Calculated properties

[DFT (LDA)] ordered Ti₀.₅Zr₀.₅, (100)-cut slab, t_film ≈ 8 Å, surface ∥ parent {11-20}_hex, Nb replacing the outermost Ti: work function = 3.72 eV
[DFT (PBEsol)] ZnPtZr₄ (No. 12), (100) surface, film thickness 10.9 Å: work function = 3.91 eV
[DFT (LDA)] Fe₃Si (No. 225), (110) surface, film thickness 5.9 Å: work function = 5.12 eV
[DFT (PBE)] BiLa₄Sb (No. 107), (100) surface, film thickness 4.7 Å: work function = 2.77 eV